DFT results

Formula; Space group; Case; Method; Remark; Result
InCoSc₃; #194; substitutional iron on the cobalt site (Fe_{Co}), 1 in every 6 substituted; SCAN+rVV10; -; near-Fermi-level density of states (DOS, window half-width ≈ 0.4 eV) 0.809 states/eV per atom
GaPtNb₆(100); #139; t_film = 11.9 Å; HSE12s; -; calculated band gap 0.00 eV
PtAl3; Cmcm; neutral Al vacancy (3-fold site), 32-atom cell, Al-rich; PET-OMAD-S (machine-learned potential); -; formation energy 1.33 eV
Mg₃SSe₂; #9; -; DFT (r2SCAN); doubtful; harmonic average of the effective mass of holes over crystal directions 0.651 mₑ
RbPS₃; #71; substitutional arsenic on the phosphorus site (As_{P}), 1 in every 8 substituted; DFT (PBEsol); -; ΔE_sub 1.18 eV
ordered W₀.₈Mo₀.₂; #87; -; TM; -; near-Fermi-level density of states (DOS, window half-width ≈ 0.4 eV) 0.505 states/eV per atom
InAuPt₆; #123; substitutional silver on the platinum site (Ag_{Pt}) (next to 4 Au and 8 Pt), 1 in every 24 substituted; WC; doubtful: it includes the strain energy of another functional's geometry; ΔE_sub 0.17 eV
Al₄Ni₂Co₃Ru₃; #10; -; DFT (PBEsol); without LO-TO splitting; highest phonon wavenumber at q = 0 (without LO–TO splitting) 378 cm^-1